First-principles data

compound, symmetry, case, theory, elastic strain energy [meV atom⁻¹], "uniaxial stress (+ tensile, − compressive) [GPa]"
MgZnO2, P3m1, +1.5% uniaxial strain along [11-20], MACE-MPA-0 (machine-learned potential), 1.022, 1.758